Computed values

We ran r²SCAN on N₆Ti₄VZr (space group P3m1) and found that its calculated density is 5.928 g/cm3, its mean nearest-neighbor separation is 2.121 Å, its lattice parameter along the a axis is 3.021 Å, its c is 14.81 Å and its average distance from the V site to its 6 nearest neighbors is 2.096 Å.